Formula & Case & Theory & Remark & Thermochemical threshold at 0 K [eV] \\
\hline
gas-phase dissociative ionization e⁻ + SnMe2F2 → SnMe2F⁺ + F + 2 e⁻ & - & r2SCAN-D4//ωB97X-D3(BJ) & not checked against measurements & 12.28 \\
gas-phase dissociative electron attachment e⁻ + SnCl3(OiPr) → SnCl3 + OiPr⁻ & - & r2SCAN-D4//ωB97X-D3(BJ) & not checked against measurements & 1.25 \\
the gas-phase dissociative ionization e⁻ + BHF2 → BF2 + H⁺ + 2 e⁻ & - & ωB97M-V//ωB97X-D3(BJ) & not checked against measurements & 18.12 \\
gas-phase ion-pair formation e⁻ + ZrMeCl3 → ZrMeCl2⁺ + Cl⁻ + e⁻ & - & CCSD(T)//ωB97X-D3(BJ) & not checked against measurements & 8.94 \\
CBrI2⁻ formation by electron attachment to gas-phase CBrI3 with loss of a neutral iodine atom & - & r2SCAN-D4//ωB97X-D3(BJ) & not checked against measurements & -1.00 \\
the gas-phase dissociative ionization e⁻ + MgCl(SH) → MgCl + SH⁺ + 2 e⁻ & - & r2SCAN-D4//ωB97X-D3(BJ) & not checked against measurements & 13.79 \\
gas-phase ion-pair formation e⁻ + NiPr2 → NiPr⁺ (rearranged) + iPr⁻ + e⁻ & parent molecule: diisopropylaminyl radical & B2GP-PLYP-D3(BJ)//ωB97X-D3(BJ) & not checked against measurements & 9.74 \\
gas-phase dissociative electron attachment e⁻ + Hdmae → dmae + H⁻ & parent molecule: 2-dimethylaminoethanol, dmae: 2-dimethylaminoethoxyl radical & B2GP-PLYP-D3(BJ)//ωB97X-D3(BJ) & not checked against measurements & 3.92 \\
gas-phase dissociative ionization e⁻ + AlH2(NEt2) → AlH2 + NEt2⁺ (rearranged) + 2 e⁻ & - & r2SCAN-D4//ωB97X-D3(BJ) & not checked against measurements & 8.96 \\
gas-phase dissociative electron attachment e⁻ + Sb(OMe) → Sb⁻ + OCH3 & - & PBE0-D3(BJ)//ωB97X-D3(BJ) & not checked against measurements & 1.33 \\
gas-phase dissociative ionization e⁻ + SiH2(iPr) → SiH2⁺ + iPr + 2 e⁻ & - & r2SCAN-D4//ωB97X-D3(BJ) & not checked against measurements & 11.40 \\
gas-phase dissociative ionization e⁻ + PMe2Ph → PMePh + CH3⁺ + 2 e⁻ & - & ωB97M-V//ωB97X-D3(BJ) & not checked against measurements & 12.73 \\
gas-phase ion-pair formation e⁻ + Zr(vinyl)Cl3 → Zr(vinyl)Cl2⁺ + Cl⁻ + e⁻ & - & PBE0-D3(BJ)//ωB97X-D3(BJ) & not checked against measurements & 8.35 \\
dissociative ionization of gaseous SeI by electron impact to give Se + I⁺ + 2 e⁻ & - & r2SCAN-D4//ωB97X-D3(BJ) & not checked against measurements & 12.53 \\
the gas-phase dissociative ionization e⁻ + (CF3CO)2O → CF3CO2 + CF3CO⁺ + 2 e⁻ & parent molecule: trifluoroacetic anhydride & B2GP-PLYP-D3(BJ)//ωB97X-D3(BJ) & this method's mean absolute error is over its lab check's limit & 12.36 \\
the gas-phase dissociative electron attachment e⁻ + In(NMe2)2 → In(NMe2) + NMe2⁻ & - & B2GP-PLYP-D3(BJ)//ωB97X-D3(BJ) & not checked against measurements & 0.12 \\
the gas-phase dissociative ionization e⁻ + GeH2(iBu) → GeH2⁺ (as loosely held pieces) + iBu + 2 e⁻ & - & CCSD(T)//ωB97X-D3(BJ) & not checked against measurements & 10.97 \\
process e⁻ + NbO(NH2) → NbO⁻ + NH2 (DEA, gas phase) & - & PBE0-D3(BJ)//ωB97X-D3(BJ) & not checked against measurements & 2.58 \\
dissociative attachment process e + InCl(OH2) → Cl⁻ + In(OH2) in the gas phase & - & CCSD(T)//ωB97X-D3(BJ) & not checked against measurements & 1.07 \\
gas-phase dissociative ionization e⁻ + c-C5H10 → C5H9⁺ (SMILES [CH]1CCCC1) + H + 2 e⁻ & parent molecule: cyclopentane & ωB97M-V//ωB97X-D3(BJ) & - & 11.06 \\
the gas-phase dissociative electron attachment e⁻ + SiMe(OSiH3) → Si(OSiH3)⁻ + CH3 & - & CCSD(T)//ωB97X-D3(BJ) & not checked against measurements & 2.38 \\
gas-phase dissociative electron attachment e⁻ + GeMeCl3 → GeCl3 + CH3⁻ & - & ωB97M-V//ωB97X-D3(BJ) & not checked against measurements & 3.29 \\
gas-phase dissociative ionization e⁻ + Rh(thd)(CO) → Rh(CO)⁺ + thd + 2 e⁻ & thd: 2,2,6,6-tetramethyl-3,5-heptanedionato & ωB97M-V//ωB97X-D3(BJ) & not checked against measurements & 11.10 \\
process e⁻ + Ru(OH)3 → Ru(OH)2⁻ + OH (DEA, gas phase) & - & CCSD(T)//ωB97X-D3(BJ) & not checked against measurements & 1.38 \\